Calculated properties

ordered TiSi₀.₇₅Ge₀.₂₅ (space group C2/m, #12) was studied in r2SCAN, where its volume equals 14.8 Å³ per atom.
Within PBEsol+U, NbVO5 (space group P4/nmm) (at 3 GPa) is found to have a volume of 13.0 Å³ per atom.
Within Stillinger-Weber (force field), ordered Cd₀.₇₅Zn₀.₂₅Te (space group Amm2, #38) is found to have a volume of 32.5 Å³ per atom.
Within r2SCAN+D3(BJ), F₆NaRh (space group R3̄, #148) (biaxial ε_∥ = -0.8%, (0001) plane) is found to have a volume of 13.5 Å³ per atom.
Within B3LYP, RbNaMgO2 (space group C2/c) (+3% biaxial strain in the (001) plane) is found to have a volume of 16.9 Å³ per atom.
Cl₆CsNb (space group R3̄, #148) was studied in LDA, where its volume equals 25.7 Å³ per atom.
Within PBEsol, NiSiZn (space group Imma, #74) is found to have a volume of 13.7 Å³ per atom.
Within HSE06, ordered Ba₀.₅Sr₁.₅Ag₂Se₃ (space group Cm, #8) is found to have a volume of 26.7 Å³ per atom.
Within PET-OMat-S (machine-learned potential), MoSiTi (space group P4/nmm, #129) is found to have a volume of 15.6 Å³ per atom.
Within HSE06+D3(BJ), ClF₅ (space group Cmc2₁, #36) is found to have a volume of 15.4 Å³ per atom.
Within PET-OMat-S (machine-learned potential), ordered Ga₀.₅Al₀.₅Sb (space group R3m, #160) is found to have a volume of 30.1 Å³ per atom.
AuHSe (space group P1̄, #2) was studied in HSE06+D3(BJ), where its volume equals 19.7 Å³ per atom.
Within PBEsol, F₆MnV (space group R3̄, #148) is found to have a volume of 12.8 Å³ per atom.
AlTiW (space group P6₃/mmc, #194) was studied in SCAN+rVV10, where its volume equals 15.3 Å³ per atom.
ordered GaAs₀.₂₅P₀.₇₅ (space group Cm, #8) was studied in PBEsol, where its volume equals 20.7 Å³ per atom.
ordered PdIn₀.₅Al₀.₅ (space group P6₃/mmc, #194) was studied in TPSS, where its volume equals 16.9 Å³ per atom.